With DFT (r2SCAN), we obtain for the Co_Mn defect (3-fold site) in Mn2RuPtP2 (space group Pmn21) (12.5% Co) an average DOS within approximately ±0.4 eV of the Fermi level of 0.372 states/eV per atom, a spin polarisation near the Fermi level of -23.29 %, a total spin magnetic moment of the cell of 23.69 μB and a maximum spin magnetic moment on a single atom of 3.392 μB. Calculations on ordered Zr0.5Hf0.5Cl3 (space group P-31m) with rVV10 yield an average DOS within approximately ±0.4 eV of the Fermi level of 0.303 states/eV per atom.